Formula, Symmetry, System, Theory, Remark, net μ_spin per cell [μB], Highest spin moment of any atom [μB]
WMoS3Te, P3m1, "Bi_S (site 6 of 6), doped with 5.56% bismuth", PBE+D3(BJ), doubtful, 0.162, 0.025
In3P2As, P3m1, "Ge_P (site 1 of 2), doped with 25% germanium", PBE, doubtful, 0.132, 0.099
ordered Mg0.75Zn0.25S, Pm-3m, "Ag_Zn, site fraction 1/4", PW91, doubtful, 0.003, 0.001
GeSi3O8, P-4, "Sb substituting for Si (site 2 of 2), 1 in 6", PBE, -, 1, 0.124